Computed values

With r2SCAN meta-GGA, we obtain for Rh on In's site in InAl3P4 (P-43m) (an ordered alloy) (remark: this charge state isn't settled) a distance from the Rh atom to its nearest neighbour, P (charge 0) of 2.34 Å and a displacement of the Rh atom from the lattice site (charge 0) of 0.01 Å.